DFT results

MgHfCu2 (space group Fm-3m); r2SCAN; plasma frequency: 5.14 eV; rms Fermi velocity ⟨v_F²⟩^(1/2): 6.22 ×10⁵ m/s; interconnect figure of merit ρλ: 12.3 ×10⁻¹⁶ Ω m²
LaHfPt2Al (space group I-4m2); r2SCAN; plasma frequency: 3.39 eV; rms Fermi velocity ⟨v_F²⟩^(1/2): 3.63 ×10⁵ m/s; interconnect figure of merit ρλ: 16.8 ×10⁻¹⁶ Ω m²; lowest Drude plasma frequency: 1.88 eV; highest plasma frequency ω$_{p}$ in any direction: 3.93 eV; ρλ product along the best axis: 12.6 ×10⁻¹⁶ Ω m²
Ba$_{2}$YMgTe$_{5}$ (space group Cmc2$_{1}$); r²SCAN+rVV10; plasma frequency: 1.38 eV; rms Fermi velocity ⟨v_F²⟩^(1/2): 2.06 ×10⁵ m/s; interconnect figure of merit ρλ: 57.0 ×10⁻¹⁶ Ω m²; lowest Drude plasma frequency: 1.17 eV; highest plasma frequency ω$_{p}$ in any direction: 1.68 eV; ρλ product along the best axis: 38.7 ×10⁻¹⁶ Ω m²
Hf$_{2}$Nb$_{2}$Pd (space group I4/mmm); r2SCAN; plasma frequency: 4.80 eV; rms Fermi velocity ⟨v_F²⟩^(1/2): 4.53 ×10⁵ m/s; interconnect figure of merit ρλ: 10.0 ×10⁻¹⁶ Ω m²; lowest Drude plasma frequency: 3.66 eV; highest plasma frequency ω$_{p}$ in any direction: 5.28 eV; ρλ product along the best axis: 8.41 ×10⁻¹⁶ Ω m²
Hf2TiIn (space group I4/mmm); r2SCAN; plasma frequency: 2.59 eV; rms Fermi velocity ⟨v_F²⟩^(1/2): 2.90 ×10⁵ m/s; interconnect figure of merit ρλ: 22.9 ×10⁻¹⁶ Ω m²; lowest Drude plasma frequency: 1.56 eV; highest plasma frequency ω$_{p}$ in any direction: 2.97 eV; ρλ product along the best axis: 17.9 ×10⁻¹⁶ Ω m²
Yb$_{2}$CdGe$_{2}$ (space group P4/mbm); r2SCAN; plasma frequency: 2.83 eV; rms Fermi velocity ⟨v_F²⟩^(1/2): 3.00 ×10⁵ m/s; interconnect figure of merit ρλ: 19.2 ×10⁻¹⁶ Ω m²; lowest Drude plasma frequency: 2.32 eV; highest plasma frequency ω$_{p}$ in any direction: 3.65 eV; ρλ product along the best axis: 11.1 ×10⁻¹⁶ Ω m²
PdPt$_{4}$S$_{8}$ (space group R$\bar{3}$m); r2SCAN; plasma frequency: 2.65 eV; rms Fermi velocity ⟨v_F²⟩^(1/2): 6.72 ×10⁵ m/s; interconnect figure of merit ρλ: 48.9 ×10⁻¹⁶ Ω m²; lowest Drude plasma frequency: 1.89 eV; highest plasma frequency ω$_{p}$ in any direction: 2.96 eV; ρλ product along the best axis: 40.0 ×10⁻¹⁶ Ω m²
Ti2Nb6Pt (space group C2/m); r2SCAN; plasma frequency: 3.76 eV; rms Fermi velocity ⟨v_F²⟩^(1/2): 2.95 ×10⁵ m/s; interconnect figure of merit ρλ: 11.5 ×10⁻¹⁶ Ω m²; lowest Drude plasma frequency: 3.60 eV; highest plasma frequency ω$_{p}$ in any direction: 3.99 eV; ρλ product along the best axis: 10.7 ×10⁻¹⁶ Ω m²
Ba$_{4}$PdTeI$_{2}$ (space group P2/m); r²SCAN+rVV10; plasma frequency: 1.44 eV; rms Fermi velocity ⟨v_F²⟩^(1/2): 2.64 ×10⁵ m/s; interconnect figure of merit ρλ: 67.2 ×10⁻¹⁶ Ω m²; lowest Drude plasma frequency: 0.89 eV; highest plasma frequency ω$_{p}$ in any direction: 2.04 eV; ρλ product along the best axis: 35.7 ×10⁻¹⁶ Ω m²
Pd4Cu4Ag (space group P-1); r2SCAN; plasma frequency: 5.47 eV; rms Fermi velocity ⟨v_F²⟩^(1/2): 7.21 ×10⁵ m/s; interconnect figure of merit ρλ: 12.5 ×10⁻¹⁶ Ω m²; lowest Drude plasma frequency: 4.98 eV; highest plasma frequency ω$_{p}$ in any direction: 5.96 eV; ρλ product along the best axis: 11.0 ×10⁻¹⁶ Ω m²
ZrFe$_{5}$Ga$_{7}$ (space group Imm2); r2SCAN; plasma frequency: 3.27 eV; rms Fermi velocity ⟨v_F²⟩^(1/2): 3.63 ×10⁵ m/s; interconnect figure of merit ρλ: 19.7 ×10⁻¹⁶ Ω m²; lowest Drude plasma frequency: 3.08 eV; highest plasma frequency ω$_{p}$ in any direction: 3.48 eV; ρλ product along the best axis: 17.8 ×10⁻¹⁶ Ω m²
Sr2Zn3In (space group Fmmm); r2SCAN; plasma frequency: 4.30 eV; rms Fermi velocity ⟨v_F²⟩^(1/2): 5.20 ×10⁵ m/s; interconnect figure of merit ρλ: 15.4 ×10⁻¹⁶ Ω m²; lowest Drude plasma frequency: 3.45 eV; highest plasma frequency ω$_{p}$ in any direction: 4.71 eV; ρλ product along the best axis: 13.3 ×10⁻¹⁶ Ω m²
Ti$_{2}$IrCu (space group Cmcm); r2SCAN; plasma frequency: 3.23 eV; rms Fermi velocity ⟨v_F²⟩^(1/2): 3.21 ×10⁵ m/s; interconnect figure of merit ρλ: 16.1 ×10⁻¹⁶ Ω m²; lowest Drude plasma frequency: 2.80 eV; highest plasma frequency ω$_{p}$ in any direction: 3.51 eV; ρλ product along the best axis: 14.3 ×10⁻¹⁶ Ω m²
SrY$_{3}$Ag$_{4}$ (space group P4/mmm); r2SCAN; plasma frequency: 4.63 eV; rms Fermi velocity ⟨v_F²⟩^(1/2): 5.57 ×10⁵ m/s; interconnect figure of merit ρλ: 13.2 ×10⁻¹⁶ Ω m²; lowest Drude plasma frequency: 4.61 eV; highest plasma frequency ω$_{p}$ in any direction: 4.64 eV; ρλ product along the best axis: 13.2 ×10⁻¹⁶ Ω m²
ZrTa$_{5}$ (space group Cmmm); r2SCAN; plasma frequency: 6.42 eV; rms Fermi velocity ⟨v_F²⟩^(1/2): 4.56 ×10⁵ m/s; interconnect figure of merit ρλ: 5.89 ×10⁻¹⁶ Ω m²; lowest Drude plasma frequency: 5.63 eV; highest plasma frequency ω$_{p}$ in any direction: 7.46 eV; ρλ product along the best axis: 4.33 ×10⁻¹⁶ Ω m²
CrIr$_{2}$Al$_{8}$ (space group Immm); r2SCAN; plasma frequency: 2.63 eV; rms Fermi velocity ⟨v_F²⟩^(1/2): 5.92 ×10⁵ m/s; interconnect figure of merit ρλ: 44.2 ×10⁻¹⁶ Ω m²; lowest Drude plasma frequency: 0.96 eV; highest plasma frequency ω$_{p}$ in any direction: 4.19 eV; ρλ product along the best axis: 18.1 ×10⁻¹⁶ Ω m²